crystal  space group  system  method  remark  result
OH-terminated α-cristobalite SiO2(101) bearing 4.9 single Si–OH groups per square nanometer  -  C atom (in C4H10AlO3; bonded to 3 H and C) of the adsorbed product of the step O-AlEt2* + O3 → O-AlEt(CH2CH2-OOOH)* (earlier: AlEt3 monomer binds at O-H and loses Et as C2H6), surface coverage 0.61 nm⁻²  r²SCAN on r²SCAN+rVV10 geometries  the product may have lower forms  Bader charge of C (ground state) 0.02 e; Bader charge of C (with the core hole, counting its charge) -1.09 e; adsorbate's gain of Bader electrons with the core hole (which overstates the charge transfer) 0.07
(111)-oriented TiN with one NH on every N site of the next growth layer  -  C atom (in C2H6Al; bonded to 3 H and Al; one of 2 alike) of the adsorbed product of the step N-H* + AlMe3 → N-AlMe2* + CH4, surface coverage 1.08 nm⁻²  r²SCAN on r²SCAN+rVV10 geometries  an idealized termination; the product may have lower forms  Bader charge of C (ground state) -0.65 e; range of the initial-state C 1s shifts over the like atoms (highest less lowest) 0.09 eV
pristine C54 TiSi2(001)  -  C atom (bonded to 3 H, and to Si of the surface) of intact adsorbed CH3, surface coverage 0.64 nm⁻²  r²SCAN on r²SCAN+rVV10 geometries  the thin slab distorts; the surface is metastable, as it has a lower form  Bader charge of C (ground state) -0.68 e; Bader charge of C (with the core hole, counting its charge) -1.36 e; adsorbate's gain of Bader electrons with the core hole (which overstates the charge transfer) 0.41
hydroxylated m-HfO2(-111) slab with 2.3 singly coordinated and 2.3 bridge-bonded OH groups per nm² of surface  -  C atom (in C3H8AlO2; bonded to 3 H and C; one of 2 alike) of the adsorbed product of the step O-AlMe(OiPr)* + H2O → O-Al(OH)(OiPr)* + CH4 (earlier: AlMe2(OiPr) monomer binds at O-H and loses Me as CH4), surface coverage 0.76 nm⁻²  r²SCAN on r²SCAN+rVV10 geometries  the product may have lower forms  Bader charge of C (ground state) 0.00 e; Bader charge of C (with the core hole, counting its charge) -1.11 e; adsorbate's gain of Bader electrons with the core hole (which overstates the charge transfer) 0.10; range of the initial-state C 1s shifts over the like atoms (highest less lowest) 0.23 eV
bare Ge(100) in the p(2×2) buckled-dimer reconstruction  -  C atom (bonded to H and 2 C) of intact adsorbed hexafluoroacetylacetone (enol), surface coverage 0.78 nm⁻²  r²SCAN on r²SCAN+rVV10 geometries  -  Bader charge of C (ground state) -0.07 e; Bader charge of C (with the core hole, counting its charge) -1.21 e; adsorbate's gain of Bader electrons with the core hole (which overstates the charge transfer) 0.32
clean (11-20) surface of the 4H polytype of SiC  -  C atom (in C2H5Zn; bonded to 2 H, C and Zn, and to Si of the surface) of reacted ZnEt2 (split into C2H5Zn (on C and Si) and C2H5 (on Si)), surface coverage 0.93 nm⁻²  r²SCAN on r²SCAN+rVV10 geometries  other products may be lower  Bader charge of C (ground state) -0.69 e; Bader charge of C (with the core hole, counting its charge) -1.31 e; adsorbate's gain of Bader electrons with the core hole (which overstates the charge transfer) 0.36
Si(100)-(2×1) with two F atoms per dimer, one at each end  -  C atom (in C5H2F6O2; bonded to 3 F and C; C-F 1.33 to 1.36 Å, C-C 1.54 Å) of reacted hexafluoroacetylacetone (enol) (inserted into a surface Si-Si bond), surface coverage 0.85 nm⁻²  r²SCAN on r²SCAN+rVV10 geometries  other products may be lower  Bader charge of C (ground state) 1.85 e; Bader charge of C (with the core hole, counting its charge) 0.89 e; adsorbate's gain of Bader electrons with the core hole (which overstates the charge transfer) 0.22
clean Pt(111)  -  C atom (in C5MoO5; bonded to O and Mo, and to Pt of the surface; one of 3 alike) of reacted Mo(CO)6 (split into C5MoO5 (on Pt) and CO (on Pt)), surface coverage 0.94 nm⁻²  r²SCAN on r²SCAN+rVV10 geometries  other products may be lower  Bader charge of C (ground state) 0.82 e; Bader charge of C (with the core hole, counting its charge) 0.16 e; adsorbate's gain of Bader electrons with the core hole (which overstates the charge transfer) 0.95
pristine (0001) facet of β-phase Si3N4  -  C atom (in C2H5; bonded to 2 H and C, and to Si of the surface; one of 3 alike) of reacted AlEt3 (split into Al (on N) and 3 × C2H5 (on Si)), surface coverage 0.67 nm⁻²  r²SCAN on r²SCAN+rVV10 geometries  the surface is metastable, as it has a lower form; other products may be lower  Bader charge of C (ground state) -0.66 e; Bader charge of C (with the core hole, counting its charge) -1.36 e; adsorbate's gain of Bader electrons with the core hole (which overstates the charge transfer) 0.26; range of the initial-state C 1s shifts over the like atoms (highest less lowest) 0.26 eV
hydroxylated wurtzite ZnO(0001) surface with 5.6 OH per nm² in bridge sites  -  C atom (in C4H9O; bonded to O and 3 C) of the adsorbed product of the step OH* + tBuOH → OtBu* + H2O, surface coverage 0.92 nm⁻²  r²SCAN on r²SCAN+rVV10 geometries  the slab has an unscreened polarization field; the product may have lower forms  Bader charge of C (ground state) 0.61 e; Bader charge of C (with the core hole, counting its charge) -0.52 e; adsorbate's gain of Bader electrons with the core hole (which overstates the charge transfer) 0.18
clean NiAl(110)  -  C atom (bonded to H and 2 C; one of 5 alike) of intact adsorbed phenol, surface coverage 1.08 nm⁻²  r²SCAN on r²SCAN+rVV10 geometries  -  Bader charge of C (ground state) -0.08 e; Bader charge of C (with the core hole, counting its charge) -1.25 e; adsorbate's gain of Bader electrons with the core hole (which overstates the charge transfer) 0.65; range of the initial-state C 1s shifts over the like atoms (highest less lowest) 0.25 eV
bare anatase-phase TiO2 (101) substrate  -  C atom (bonded to 3 H and N; one of 6 alike) of intact adsorbed SiH(NMe2)3, surface coverage 0.86 nm⁻²  r²SCAN on r²SCAN+rVV10 geometries  at best metastable, as a reacted form is lower  Bader charge of C (ground state) 0.27 e; Bader charge of C (with the core hole, counting its charge) -0.84 e; adsorbate's gain of Bader electrons with the core hole (which overstates the charge transfer) 0.14; range of the initial-state C 1s shifts over the like atoms (highest less lowest) 0.42 eV
Ti2AlN  P63/mmc  C migration by the interstitial mechanism, at rest C takes a site of N and pushes that atom out, at the highest saddle for diffusion in three dimensions, C next to 1 N  DFT (r2SCAN)  -  Bader charge of C -0.70 e; Bader volume of C 9.8 Å³
hydroxylated h-La2O3(0001) with 10.0 OH nm⁻²  -  C atom (in C7H12HfNO; bonded to 3 H and N; one of 2 alike) of the adsorbed product of the step O-Hf(C5H5)(NMe2)2* + H2O → O-Hf(C5H5)(NMe2)(OH)* + HNMe2 (earlier: HfCp(NMe2)3 binds at O-H and loses NMe2 as HNMe2), surface coverage 0.83 nm⁻²  r²SCAN on r²SCAN+rVV10 geometries  one of several forms of this termination; the surface is metastable, as it has a lower form; the product may have lower forms; a little less sure, as it converged slowly  Bader charge of C (with the core hole, counting its charge) -0.76 e; adsorbate's gain of Bader electrons with the core hole (which overstates the charge transfer) 0.15
amorphous InGaZnO4 with 6.9 OH groups/nm²  -  C atom (in C6H15O3Ti; bonded to H, O and 2 C; one of 2 alike) of the adsorbed product of the step O-Ti(OiPr)3* + H2O → O-Ti(OH)(OiPr)2* + iPrOH (earlier: Ti(OiPr)4 binds at O-H and loses OiPr as iPrOH), surface coverage 0.86 nm⁻²  r²SCAN on r²SCAN+rVV10 geometries  one small patch, and a learned potential made the glass; the surface is metastable, as it has a lower form; the product may have lower forms  Bader charge of C (ground state) 0.58 e; Bader charge of C (with the core hole, counting its charge) -0.51 e; adsorbate's gain of Bader electrons with the core hole (which overstates the charge transfer) 0.19; range of the initial-state C 1s shifts over the like atoms (highest less lowest) 0.10 eV
(0001)-oriented α-Al2O3 with its surface hydroxylated to 15.3 bridging OH per nm²  -  C atom (in C2H5Al; bonded to 3 H and C) of the adsorbed product of the step O-H* + O-AlEt2* → (O)2AlEt* + C2H6 (earlier: AlEt3 monomer binds at O-H and loses Et as C2H6), surface coverage 0.73 nm⁻²  r²SCAN on r²SCAN+rVV10 geometries  the product may have lower forms  Bader charge of C (ground state) 0.01 e
bare, unpassivated (-111) surface of the monoclinic polymorph of ZrO2  -  C atom (bonded to H, 2 C and Co; one of 5 alike) of intact adsorbed CoCp(CO)2, surface coverage 0.75 nm⁻²  r²SCAN on r²SCAN+rVV10 geometries  less sure, as electrons probably drifted into a level that the hole pulls down  Bader charge of C (with the core hole, counting its charge) -1.23 e; adsorbate's gain of Bader electrons with the core hole (which overstates the charge transfer) 0.21
clean W(110)  -  C atom (in C2H6N; bonded to 3 H and N; one of 4 alike) of the adsorbed product of the step Ti(NMe2)3* → Ti(NMe2)2* + NMe2* (earlier: Ti(NMe2)4 dissociates at its bond to NMe2), surface coverage 0.88 nm⁻²  r²SCAN on r²SCAN+rVV10 geometries  the product may have lower forms  Bader charge of C (ground state) 0.35 e; Bader charge of C (with the core hole, counting its charge) -0.75 e; adsorbate's gain of Bader electrons with the core hole (which overstates the charge transfer) 0.56; range of the initial-state C 1s shifts over the like atoms (highest less lowest) 0.12 eV
clean MgO(100)  -  C atom (bonded to H, O and 2 C) of intact adsorbed iPrOH, surface coverage 0.71 nm⁻²  r²SCAN on r²SCAN+rVV10 geometries  -  Bader charge of C (ground state) 0.53 e; Bader charge of C (with the core hole, counting its charge) -0.60 e; adsorbate's gain of Bader electrons with the core hole (which overstates the charge transfer) 0.12
H-covered Ru(0001) (θ = 1 ML, fcc sites)  -  C atom (in C12H31MoN4, which has no bond to the surface; bonded to 3 H and C; one of 6 alike) of reacted Mo(NtBu)2(NMe2)2 (turned into C12H31MoN4 (with H from the slab, with no bond to the surface)), surface coverage 0.63 nm⁻²  r²SCAN on r²SCAN+rVV10 geometries  other products may be lower  Bader charge of C (ground state) -0.04 e; range of the initial-state C 1s shifts over the like atoms (highest less lowest) 0.64 eV
O-covered Mo(110) (0.50 ML, threefold sites, 2×1)  -  C atom (bonded to 3 H and C; one of 4 alike) of intact adsorbed Si(OEt)4, surface coverage 0.89 nm⁻²  r²SCAN on r²SCAN+rVV10 geometries  at best metastable, as a reacted form is lower  Bader charge of C (ground state) 0.02 e; range of the initial-state C 1s shifts over the like atoms (highest less lowest) 0.41 eV
clean AlN(10-10)  -  C atom (bonded to H and 2 C; C-C 1.39 to 1.40 Å) of adsorbed HfCp(NMe2)3 (with a ligand detached from its metal), surface coverage 0.59 nm⁻²  r²SCAN on r²SCAN+rVV10 geometries  partly dissociated, with a bond stretched by over 18%; at best metastable, as a reacted form is lower  Bader charge of C (ground state) 0.04 e; Bader charge of C (with the core hole, counting its charge) -1.22 e; adsorbate's gain of Bader electrons with the core hole (which overstates the charge transfer) 0.19
an extra C atom in amorphous Ti35Si22N43  -  in one cell, at the most stable site, with nearby atoms Si 1.88, Ti 2.04, Ti 2.05, Ti 2.22, Ti 2.22 Å away  DFT (r2SCAN)  a most stable site has a host atom moved to another place, and a lower one may have been missed; a learned potential made the glass  Bader charge of C -2.03 e; rough partial volume of C 10.0 Å³; change in the cell's magnetic moment on adding C -1.06 μB; largest displacement of a host atom (one of N) 4.28 Å